* Sr<sub>4</sub>Pt<sub>4</sub>GeP<sub>3</sub> (P2<sub>1</sub>): r2SCAN, from the Fermi surface mean intraband plasma frequency 1.40 eV
* Ag<sub>2</sub>SO<sub>4</sub> (silver sulfate) (Ccce): r2SCAN+D4 m<sub>e</sub>* 0.59 m_e
* BaNiSn3 (I4mm): r2SCAN electrical resistivity due to phonon scattering at 300 K in the direction of highest conductivity, calculated with r²SCAN 18.50 uOhm cm, ratio of the largest to the smallest principal resistivity calculated with r2SCAN 1.44, ρ<sub>ph</sub>(77 K) from Ziman's formula with r2SCAN 4.00 uOhm cm, phonon-limited (1/ρ)(dρ/dT) at T = 300 K from r2SCAN 0.348 % per K, Drude momentum relaxation time at T = 300 K calculated with r²SCAN 13.5 fs, Drude plasma frequency calculated with r2SCAN 4.19 eV
* olivine-type sodium lutetium germanate: r2SCAN (remark: without LO-TO splitting) top zone-centre optical mode 845 cm-1